Simulation summary

We ran PBEsol+D3(BJ) on an AgBiPI(11-20) slab (R3m) (6.1 Å film) (remark: doubtful: it includes the strain energy of another functional's geometry) and found that its surface energy is 0.70 J/m2.

When an ordered Zr0.5Ti0.5Si(010) slab (Pmc21) (5.1 Å film) is calculated with LDA (remark: doubtful: it includes the strain energy of another functional's geometry), the surface energy is 2.65 J/m2.